Q: What does r2SCAN meta-GGA give for TaV2MoO6 [R3] (pressurized to 2.5 GPa) (remark: doubtful; without LO-TO splitting)?
A: The top optical phonon is 697 cm-1.

Q: What does AM05 give for Zr2InC [R3m]?
A: The density of states within about 0.2 eV of the Fermi level is 0.295 states/eV per atom and the mean Fermi velocity is 5.245 10⁵ m/s.